Simulation summary

compound  symmetry  case  method  mean density of states in a window of roughly ±0.2 eV centred on EF [states/eV per atom]
InAlSe2Te  Cm  sheet, 2 layers  PBEsol+D3  0.129